First-principles data

| formula | system | method | remark | result |
|---|---|---|---|---|
| isolated slab with 6 metal-atom layers built from bulk P42/nmc HfO2 in the (110) orientation | hkl for a 3.6 × 3.6 × 5.2 Å cell, ε_biax = +3%, bare, symmetry enforced | r²SCAN+rVV10 | not checked against measurements; keeps its phase only while its symmetry is held | mean bond length of O bound to 2 cations (at the surface) 2.06 Å; mean Bader charge of O bound to 2 cations (at the surface) -1.28 e; mean bond length of O bound to 4 cations (at the surface) 2.27 Å; mean Bader charge of O bound to 4 cations (at the surface) -1.35 e |
| polar o-phase (Pca21) Hf0.5Zr0.5O2 (101) film with 4 layers of metal ions and vacuum on both sides | c-axis polarization, alternating hafnium and zirconium planes, uptake of 1 OH⁻ per 37 Å² on the positive face and as many H⁺ on the negative face | r²SCAN+rVV10 | not checked against measurements | mean bond length of O bound to 2 cations (at the polarization's positive face) 2.02 Å; mean Bader charge of O bound to 2 cations (at the polarization's positive face) -1.28 e; mean bond length of O bound to 3 cations (at the polarization's positive face) 2.14 Å; mean Bader charge of O bound to 3 cations (at the polarization's positive face) -1.32 e; mean bond length of OH bound to 1 cation (at the polarization's positive face) 1.95 Å; mean Bader charge of OH bound to 1 cation (at the polarization's positive face) -0.68 e |
| polar o-phase (Pca21) ZrO2 (111) film with 8 layers of metal ions and vacuum on both sides | polarization along c, 1 OH⁻ adsorbed on the positive surface and 1 H⁺ on the negative surface per 46 Å² cell | r²SCAN+rVV10 | not checked against measurements | mean bond length of O bound to 2 cations (at the polarization's positive face) 2.03 Å; mean Bader charge of O bound to 2 cations (at the polarization's positive face) -1.28 e; mean bond length of O bound to 3 cations (at the polarization's positive face) 2.19 Å; mean Bader charge of O bound to 3 cations (at the polarization's positive face) -1.33 e; mean bond length of O bound to 4 cations (at the polarization's positive face) 2.20 Å; mean Bader charge of O bound to 4 cations (at the polarization's positive face) -1.35 e |